Computed values

r²SCAN ΔSCF on r²SCAN+rVV10 geometries run on bare Cu₂O(111) surface, C atom (bonded to 3 H and Si; one of 3 alike) of intact adsorbed SiMe3(NMe2), surface coverage 0.81 nm⁻² (remark: not checked against measurements; another termination may be more stable; the surface is metastable, as it has a lower form) finished: EB(C 1s) − EB(C 1s of C bonded to 3 H and one Si in SiMe3(NMe2) gas) = -0.20 eV, initial-state shift ΔE_init(C 1s) relative to C bonded to 3 H and Si in a free Me3SiNMe2 molecule = 1.30 eV, ΔBE_FS(C 1s) (final-state term, vs C bonded to 3 H and Si in gas-phase Me3SiNMe2) = -1.50 eV
r²SCAN ΔSCF on HSE06 geometries run on amorphous Al2O3 on amorphous In3GaZn2O8, O atom (bonded to 1 H at 0.98 Å, 1 Ga at 1.97 Å, 1 Zn at 2.02 Å and 1 In at 2.42 Å; bonded to the added H; 1.6 Å into the amorphous In3GaZn2O8 from the interface) at an In vacancy with added H (charge +1; spin moment 1 μB; 1.6 Å into the amorphous In3GaZn2O8 from the interface) in a stack (remark: atoms' shifts narrowly missed their lab check; one small model of the interface; the mean of any spin-split line; the passivant doesn't stay bonded at the defect) finished: O 1s BE shift (reference: mean peak position inside the amorphous In₃GaZn₂O₈, defect absent) = 1.85 eV
r²SCAN+rVV10 run on ruthenocene adsorbed on bare NiO (100), 0.73 intact molecules per nm² (remark: not checked against measurements; no Hubbard U) finished: energy of adsorption, negative when adsorption is favorable = -0.82 eV
LAK on r²SCAN geometries run on amorphous 3:1:1 indium-gallium-zinc oxide, O atom (bonded to 3 In and 1 Zn; 3.05 Å from the defect) at an O vacancy with one H 2.2 Å away (charge -1; as H on metal; the missing O was bonded to 2 In and 1 Zn; the metals nearest to the vacant site are In at 1.6 Å, Zn at 1.7 Å, In at 2.4 Å, Ga at 3.3 Å and In at 3.5 Å) (remark: such values missed their lab check; a learned potential made the glass; it may ionize in a larger cell; metals trap two of the electrons, and in HSE06 such forms are almost never as stable as charge +1) finished: ¹⁷O C_Q = -3.23 MHz
r²SCAN+rVV10 run on rock salt AlN with Ga on 4.17% of the cation sites and Gd on 4.17% of the cation sites, stress-free, one quasi-random Al44Ga2Gd2N48 cell finished: CN_eff(Al) = 5.9, mean bond length at Al sites = 2.033 angstrom, CN_eff(Gd) = 6.0, mean bond length at Gd sites = 2.239 angstrom, CN_eff(Ga) = 6.0, mean bond length at Ga sites = 2.086 angstrom
r²SCAN run on Si dangling bond (backed by two C and one N) with an added F near the nitrided SiO₂/4H-SiC(112̄0) interface, 0.7 Å on the 4H-SiC side of interface 2 (remark: one site in one model; the site was built around H, so may be tight; a lower structure may be missing; not checked against measurements) finished: ΔE_rxn of passivation by atom exchange with molecular F₂ (< 0 if exothermic, mid-gap Fermi level in 4H-SiC) = -5.80 eV, passivation reaction energy (negative if exothermic) from HF, releasing 1/2 H₂, Fermi level at mid-gap of 4H-SiC = -2.98 eV
rev-vdW-DF2 run on (101) face of α-cristobalite SiO₂ bearing 2.4 –OSi(CH3)3 and 2.4 –OH groups per square nanometer, band of the umbrella of CH3 bonded to Si (5 modes per cell) at the reacting site after the step O-H* + SiMe3(NMe2) → O-SiMe3* + HNMe2, simulation cell of 1.6 nm² (remark: not checked against measurements; one of several forms of this termination; the product may have lower forms) finished: out-of-plane IR intensity per cell = 18 km/mol
r²SCAN run on amorphous Ga-Zn oxide (Ga:Zn = 1:1), O atom (bonded to 2 Ga and 1 Zn; 2.80 Å from the defect) at an O vacancy holding two H (charge 0; as two H on metals; the missing O was bonded to 1 Ga and 2 Zn; nearest metals Ga at 1.8 Å, Zn at 2.0 Å, Zn at 2.1 Å, Zn at 2.8 Å and Zn at 3.7 Å) (remark: such values missed their lab check; a learned potential made the glass) finished: ¹⁷O C_Q = 4.41 MHz, asymmetry parameter η of the electric field gradient tensor = 0.47
HSE06 ΔSCF on r²SCAN+rVV10 geometries run on Ge(100)-p(2×2) (clean, buckled dimers), Hf atom (bonded to 4 N, and to 2 Ge of the surface) of intact adsorbed Hf(NMe2)4, surface coverage 0.78 nm⁻² (remark: its lab check passed, but had no case like this; its calibration, in a metal, may not carry over; less sure, as electrons probably drifted into a level that the hole pulls down; less sure for a transition metal in a compound) finished: Hf 4f7/2 core ionization energy (relative to the vacuum level of the surface with no adsorbate, calibrated using one experimental peak) = 21.00 eV
rev-vdW-DF2//r²SCAN+rVV10 run on clean Si(001)-2×1 with rebonded SB steps, reaction Ge2H6(g) → Ge2H5* + H* (dissociative adsorption) at the two atoms of the upper terrace's last dimer (bare Si and bare Si), 4.73 nm² cell (remark: r2SCAN+rVV10 missed its lab check on barriers; the steps were kept buckled, though a level form with spins is lower in some methods) finished: surface reaction barrier from the adsorbed reactant, E_act = 0.47 eV, ETS − E(separated reactants) = -0.24 eV, reverse barrier height Eb,rev = 2.00 eV, Ea,overall (largest energy increase from any state to a later one) = 0.47 eV
r²SCAN ΔSCF on r²SCAN+rVV10 geometries run on bare AlN(101̄0) surface, surface Al atom (bonded to 3 N, and to N of the adsorbate; level with the adsorbate-free surface's top heavy atom) beside reacted SiMe3(NHSiMe3) (split into C5H16NSi2 (on Al and N) and CH3 (on Al)), surface coverage 0.59 nm⁻² (remark: its lab check passed, but had no case like this; its calibration, in a metal, may not carry over; other products may be lower) finished: Al 2p3/2 core ionization energy (relative to the vacuum level of the surface with no adsorbate, calibrated using one experimental peak) = 77.83 eV
B3LYP-D4/C-PCM with 12 explicit outer waters run on [Pt(C₂H₆NO)(H₂O)₂]⁺(aq), square planar, singlet, ligand bound by 1 alcohol O and 1 amine N; ligand, in any protonation state: ethanolamine finished: mean d(Pt–O_alcohol) = 2.008 angstrom, Pt–N(ligand amine) distance (mean) = 2.028 angstrom, mean Pt–O(aqua) distance = 2.094 angstrom, number of solute–outer water hydrogen bonds with the solute as donor = 6, number of solute–outer water hydrogen bonds with the solute as acceptor = 4
r²SCAN run on titanium monosilicide [Pnma, #62], Hf_{Ti} center finished: net Bader charge of hafnium = 1.34 e, Hf site moment, m(Hf) = 0 Bohr magnetons, V_rel = 4.9 Å³, minimum Hf-Si distance = 2.61 angstrom, minimum Hf-Ti distance = 3.19 angstrom
DD-r²SCAN run on ordered Hf₀.₅Zr₀.₅O₂ [Pc, #7], La_{Hf} center, total magnetization (μB): 3 for q = +2, 2 for q = +1 (remark: the same atoms are lower as another defect; the spin is unsure; the host also self-traps holes; such values missed their lab check) finished: vertical optical transition energy for hole ionization at q = +2 = 2.12 eV
DD-PBE0 on HSE06 geometries run on gallium nitride, Fe_{Ga}–Liᵢ, charge 0, spin 2, about Cs symmetry, nucleus: Ga with 4 N at 1.91 to 1.96 Å, 3.06 Å from the atom with the most spin, mean of 2 alike (remark: the isotropic part lacks core polarization) finished: ⁶⁹Ga isotropic hyperfine coupling = 10.2 MHz, axial hyperfine coupling constant b of ⁶⁹Ga (with A∥ = a + 2b) = 0.76 MHz
LAK on r²SCAN geometries run on a-GaZnO (Ga:Zn = 1:2), O atom (bonded to 1 Ga and 3 Zn; 2.45 Å from the defect) at interstitial H (charge -1; as H on metal; nearest metals Zn at 1.7 Å, Zn at 1.7 Å, Zn at 2.6 Å, Ga at 2.7 Å and Zn at 2.7 Å) (remark: such values missed their lab check; a learned potential made the glass; usually not the lowest form at this charge) finished: ¹⁷O C_Q = -3.92 MHz